crystal; case; theory; remark; d(Mo–H) [Å]; length of the shortest molybdenum–molybdenum bond [Å]; longest Mo–Mo bond length [Å]; Mo–Si bond length to the adsorbate [Å]
clean Mo(110); "surface Mo atom (bonded to H and 10 Mo, and to Si of the adsorbate; level with the adsorbate-free surface's top heavy atom) beside the adsorbed product of the step SiHMe3 → SiMe3* + H*, adsorbed at an areal density of 0.89/nm²"; r²SCAN+rVV10; the product may have lower forms; 2.03; 2.69; 3.16; 2.62